| Formula | Space group | Case | Functional | Remark | Result | lab value |
|---|---|---|---|---|---|---|
| Ba5Re3O15Cl | P63cm | - | HSE | - | theoretical least direct gap 4.24 eV; density 6.14 g/cm³; energy above competing phases -82 meV/atom | - |
| LiCo2O4 | P2/m | - | r2SCANh | - | largest atomic moment 0.93 μB; magnetisation 0.00 T; lead of parallel spins over the best other order -26 meV per magnetic atom | - |
| LaRhBi | F-43m | - | r²SCAN | - | shear modulus 18 GPa; Young's modulus 51 GPa | - |
| Ta3W6As | P4/mmm | - | r²SCAN | - | density 17.46 g/cm³; energy above competing phases 185 meV/atom; cohesive energy 7.47 eV/atom; states at Fermi level 0.61 per eV per atom | - |
| Rb2CrVF6 | P4/mmm | - | r2SCAN+U | - | largest atomic moment 3.21 μB; magnetisation 0.00 T; lead of parallel spins over the best other order -9 meV per magnetic atom | - |
| CuMnO(PO4) | C2/c | - | r²SCAN | the magnetic order is undecided | largest atomic moment 3.30 μB; magnetisation 0.40 T; lead of parallel spins over the best other order -29 meV per magnetic atom | - |
| LuCuS2 | Pnma | gap: HSE06, wavelength: 589, thickness: 500 | an independent-particle absorption spectrum (r2SCAN+rVV10, shifted to HSE06's gap) | - | theoretical height of the onset of absorption above the band gap 0.36 eV; spread of the onset of absorption between polarisations 0.12 eV; absorption coefficient at 589 nm 0.00 per μm; limiting solar efficiency of a film 500 nm thick 3.8 %; refractive index at 589 nm 2.81; birefringence at 589 nm 0.169 | - |
| Tl2ZnBr4 | P21 | - | r2SCAN+rVV10 | - | shear modulus 5 GPa; Young's modulus 15 GPa | - |
| Sr4Ag2C6Se5 | P-1 | - | HSE | - | theoretical band gap 0.00 eV | - |
| MnMo2N3 | P63/mmc | - | r²SCAN | - | bulk modulus 275 GPa | - |
| Ca2P3I | C2/c | - | r2SCANh | - | net moment 0.00 μB per atom | - |
| (C2H8N)2(Br2)Br2 | Pbam | - | r2SCAN+D4 | - | theoretical band gap 2.63 eV | - |
| Zr6NiGa2 | P-62m | - | r²SCAN | - | theoretical band gap 0.00 eV | - |
| Na3Al5P6 | P31m | - | r2SCAN+rVV10 | - | net moment 0.00 μB per atom | - |
| AgCrTiSe4 | Ima2 | - | r²SCAN | - | largest atomic moment 2.94 μB; magnetisation 0.00 T; lead of parallel spins over the best other order -4 meV per magnetic atom | - |
| LuZnF5 | I-4m2 | - | HSE | - | theoretical least direct gap 7.80 eV; density 4.56 g/cm³; energy above competing phases 47 meV/atom | - |
| EuSeO3 | Ama2 | - | r2SCAN+U, with Eu²⁺ and U = 5 eV | - | band gap with the 4f electrons by r2SCAN+U 1.64 eV | - |
| CoS | F-43m | - | r²SCAN | - | density 4.26 g/cm³; energy above competing phases -37 meV/atom; cohesive energy 4.35 eV/atom | CoS (P63/mmc): density = 5.95 g/cm³, cohesive energy = 4.1 eV per atom |
| NdPbSb2 | Pmmn | - | r2SCAN+rVV10 | - | density 8.00 g/cm³; energy above competing phases 29 meV/atom; states at Fermi level 0.25 per eV per atom | - |
| CsCd2ScTe4 | P3m1 | - | r²SCAN | - | energy of formation -1.00 eV per atom | - |
| ErIrSb | F-43m | - | r2SCAN+rVV10 | - | density 11.80 g/cm³; energy above competing phases 53 meV/atom; states at Fermi level 0.83 per eV per atom | - |
| KVBr3 | P21/c | - | r²SCAN | - | energy of formation -1.58 eV per atom | - |
| CaZnAl | Pnma | - | r²SCAN | - | volume 21.4 Å³ per atom | - |
| Cr3F7 | Cmcm | - | r2SCAN+U | - | largest atomic moment 3.00 μB; magnetisation 0.00 T; lead of parallel spins over the best other order -48 meV per magnetic atom | - |
| Tl3SbTeSe2 | P31 | - | r2SCAN+rVV10 | - | net moment 0.00 μB per atom | - |
| W5CoC6 | P-62m | - | r²SCAN | - | theoretical band gap 0.00 eV | - |
| MnTiF6 | Fm-3m | - | r²SCAN | - | density 2.90 g/cm³; cohesive energy 5.06 eV/atom | MnTiF6 (VF3 type, R-3c): density = 3.09 g/cm³ (powder, X-ray density) |
| CsVTcO5 | P21/m | - | r2SCAN+U | - | largest atomic moment 1.26 μB; magnetisation 0.00 T; lead of parallel spins over the best other order -334 meV per magnetic atom | - |
| TaMn6Ir6 | Cmmm | - | r²SCAN | - | energy of formation -0.48 eV per atom | - |
| Pd3Zn4 | P-1 | - | r²SCAN | - | volume 14.0 Å³ per atom | - |
| TiMnB4 | P6/mmm | - | r²SCAN | - | theoretical band gap 0.00 eV | - |
| NiPd2Cu | P4/nmm | - | r²SCAN | - | theoretical band gap 0.00 eV | - |